Calculated properties

rev-vdW-DF2 predicts that orthorhombic BeCdH2F2 (No. 65) has a volume of 12.3 A^3/atom.
SevenNet-l3i5 (machine-learned potential) gives tetragonal ZrAl2PbO6 (No. 121) a volume of 10.6 A^3/atom.
DFT-PBEsol predicts that orthorhombic SnZrSi2O8 (No. 71) has a computed band-gap energy of 2.40 eV.
r2SCAN+rVV10 gives monoclinic SnPbBr4 (No. 12) a computed band-gap energy of 2.39 eV.
PET-OMat-S (machine-learned potential) predicts that GaAl4Sb5 (Cm) (-2.4% biaxial strain in the (100) plane) has an E_strain of 11.38 meV per atom and an average in-plane normal stress (+ tensile, − compressive) of -2.536 GPa.
CHGNet 0.3.0 (machine-learned potential) gives tetragonal NbZrSr2O6 (No. 87) (+2.4% biaxial strain in the (100) plane) a volume of 14.3 A^3/atom.
DFT-PBE gives monoclinic Ag8LuCsSb4 (No. 12) a mass density of 8.151 g cm⁻³, a ⟨dNN⟩ of 2.902 angstrom, an a-axis length of 17.79 angstrom, a unit cell dimension b of 4.498 angstrom, a c lattice constant of 8.924 angstrom and a conventional-cell β of 108.9 °.
MACE-MPA-0 (machine-learned potential) gives tetragonal NaK4Cl5 (No. 87) (at 2 GPa) a volume of 28.0 A^3/atom.
DFT (r2SCAN) predicts that monoclinic Ga4CdZnSe8 (No. 5) has a formation enthalpy of -0.75 eV per atom.
SevenNet-l3i5+D3(BJ) (machine-learned potential) predicts that trigonal Zn3PbTe4 (No. 156) (remark: without LO-TO splitting) has a maximum zone-center phonon frequency (no LO-TO splitting) of 183 cm^-1.
DFT-PBEsol gives Mg4HgO5 (R-3m) (remark: doubtful) a hole conductivity effective mass (directional harmonic mean) of 1.463 mₑ.
DFT-PBE gives orthorhombic WVCN (No. 25) a mass density of 11.20 g cm⁻³, a ⟨dNN⟩ of 2.136 angstrom, an a-axis length of 2.770 angstrom, a unit cell dimension b of 2.851 angstrom, a c lattice constant of 4.897 angstrom and an avg. NN distance at the V site (6 neighbors) of 2.134 angstrom.
hybrid DFT (HSE06) predicts that tetragonal Zn2SSe (No. 115) (+2.4% biaxial strain in the (110) plane, other dimensions held) has a computed band-gap energy of 2.39 eV.
MACE-MPA-0 (machine-learned potential) gives tetragonal ZrHf3CN3 (No. 107) a frequency of the lowest Γ-point optical mode (negative values denote imaginary frequencies) of 115.3 cm^-1.
DFT-PBEsol gives cubic BiAlNb6 (No. 200) a volume of 17.9 A^3/atom.
Experimentally, Ge2SbInTe5 (trigonal, P-3m1) has a density of 6.4356 g/cm³ (X-ray density from lattice parameters). r2SCAN+rVV10 predicts that trigonal Ge2SbInTe5 (No. 156) (P3m1 order with 30% unlike pairs) has a mass density of 6.378 g cm⁻³, a ⟨dNN⟩ of 2.912 angstrom, an a-axis length of 4.239 angstrom and a c lattice constant of 34.13 angstrom.
DFT-PBEsol predicts that orthorhombic TiZrSi4 (No. 22) (+3% uniaxial strain along [001], other dimensions held) has a mean density of states in a window of roughly ±0.2 eV centred on EF of 0.371 states/eV per atom, an E_strain of 15.83 meV per atom and an axial stress under uniaxial loading (tensile positive) of 10.53 GPa.
PBE+D3(BJ) gives wurtzite AlAs (No. 186) (on the lattice of GaAs) a frequency of the lowest Γ-point optical mode (negative values denote imaginary frequencies) of 68.82 cm^-1.
PBE+D4 gives orthorhombic AlB3N4 (No. 44) (remark: doubtful) a hole conductivity effective mass (directional harmonic mean) of 1.136 mₑ.
DFT-PBEsol predicts that monoclinic MoHfSe2Te2 (No. 10) (remark: doubtful: it relaxed to a cell whose proportions differ from the given one's by over 8%) has a formation enthalpy of -0.60 eV per atom.
GFN1-xTB (tight binding) predicts that orthorhombic AlB6As7 (No. 42) has a frequency of the lowest Γ-point optical mode (negative values denote imaginary frequencies) of -226.4 cm^-1.
PBE0@PBE predicts that rhombohedral NaBrF6 (No. 148) has a computed band-gap energy of 5.62 eV.
PET-OMAD-S (machine-learned potential) gives rhombohedral Si7C3 (No. 160) (remark: without LO-TO splitting) a maximum zone-center phonon frequency (no LO-TO splitting) of 774 cm^-1.
DFT (LDA) gives tetragonal Al4CuAg (No. 97) a mean density of states in a window of roughly ±0.2 eV centred on EF of 0.349 states/eV per atom.